DFT results

* Li₂MgRh₂O₆ (C2/m): r2SCAN meta-GGA energy of formation -1.60 eV per atom
* La₄Ag₃O₄S₄ (I-42m): r2SCAN meta-GGA resistivity times mean free path along worst axis 199 ×10⁻¹⁶ Ω m²
* Ca₃MnSc₃Se₈ (R-3m): r2SCAN meta-GGA net moment 0.00 μB per atom
* Rb₂PdCrS₄ (Fddd): r2SCAN+rVV10 electrons per atom (filled shells, Rb 4p) 6.0, band centre from the valence band top (filled shells, Rb 4p) -11.02 eV, electrons per atom (filled shells, Pd 4d) 9.0, band centre from the valence band top (filled shells, Pd 4d) -2.96 eV, electrons per atom (filled shells, Cr 3d) 5.1, band centre from the valence band top (filled shells, Cr 3d) -3.29 eV